First-principles data

(10-10)-oriented CaNi2 surface in P6_3/mmc, No. 194, 13.0 Å film
functional: HSE06
remark: doubtful: it includes the strain energy of another functional's geometry
surface energy: 1.01 J/m²

(100)-oriented AlCoCu surface in P2_1/m, No. 11, 3.8 Å film
functional: LDA
remark: doubtful: it includes the strain energy of another functional's geometry
surface energy: 2.31 J/m²